First-principles data

Sc3CoAg [Fmmm] by r²SCAN => maximum integrated spin magnetization within an atomic sphere 0.63 μ_B
cubic LiMgPtAl [F-43m] by r²SCAN => electronic DOS at the Fermi energy 0.31 per eV per atom
K2Ac2Ti3O10 [I4/mmm] by r²SCAN => C11 249 GPa, C12 72.6 GPa, C13 71.2 GPa, C33 143 GPa, C44 38.2 GPa, C66 102 GPa
orthorhombic YAu$_4$Si$_2$ [Cmmm] by r²SCAN (remark: metallic, and in good metals electrons carry most of the heat) => B/G 3.91, speed of longitudinal sound waves 3.71 km s⁻¹, transverse sound velocity 1.62 km s⁻¹, average elastic wave velocity v$_m$ 1.83 km s⁻¹, T$_{Debye}$ 207 K, theoretical minimum κ$_L$ 0.56 W m-1 K-1
CeI6K2 [R-3] by r2SCAN+rVV10 => average net Bader charge per K atom 0.85 e, average net Bader charge per Ce atom 1.86 e, average net Bader charge per I atom -0.59 e
YOsB4 [Pbam] by r²SCAN => spectral position of the reflectivity minimum 710 nm, reflectance at the dip 37 %
tetragonal LaCu$_2$GaSi [I4mm] by r²SCAN => Ga 4s electron count per atom (filled states) 1.2, normalized first moment of the occupied Ga 4s projected density of states about E$_F$ -6.56 eV, Ga 4p electron count per atom (filled states) 2.5, normalized first moment of the occupied Ga 4p projected density of states about E$_F$ -2.68 eV, Si 3p electron count per atom (filled states) 3.2, normalized first moment of the occupied Si 3p projected density of states about E$_F$ -2.98 eV
monoclinic Ag$_2$ZrTe$_3$ [C2/m] by r2SCAN+rVV10 shifted to the HSE06 gap => n$_b$(589 nm) 3.68, RI at 589 nm (45° from the c axis) 3.78, refractive index n at 42° from [100] (λ = 589 nm) 4.32
monoclinic CoSb$_2$F$_8$ [C2/m] by r2SCAN+U+rVV10 shifted to the HSE06 gap => long-wavelength limit of the optical refractive index n$_∞$ 1.61, ion-clamped dielectric constant 2.58, n at 589 nm 1.63, Δn (long-wavelength limit) 0.068, Δn at 589 nm 0.075, V$_d$ 34
RbLa2Br6 [C2/m] by HSE06 => largest sphere-integrated La moment magnitude 0.14 μ_B
tetragonal LaNi$_2$Sb$_2$ [P4/nmm], 121Sb Mössbauer spectrum by r²SCAN => ⟨δ⟩ relative to InSb 1.24 mm/s
Er2MgGe2 [P4/mbm] by r²SCAN => E$_{form}$ -0.86 eV atom⁻¹
monoclinic CuPtF$_6$ [Cc] by r2SCAN+U => magnetic moment at the Cu site 0.81 μ_B
tetragonal Pd$_2$PtSb [P4/mmm], 121Sb Mössbauer spectrum by r²SCAN => Sb isomer shift δ (vs. InSb) 0.74 mm/s, Sb quadrupole coupling constant -0.74 mm/s, principal component of the electric field gradient at the antimony site 1.69 ×10²¹ V/m², EFG asymmetry parameter η at the Sb site 0.00
monoclinic La$_4$Sb$_2$O [P2$_1$/m] by r2SCAN+rVV10 => Bader volume averaged over La sites 27.2 Å3, Bader volume averaged over Sb sites 44.3 Å3, Bader volume averaged over O sites 13.9 Å3
monoclinic Pt$_5$Ge [C2/m] by r²SCAN => Re ε$_r$ at 633 nm wavelength -11, Im(ε) at 633 nm 28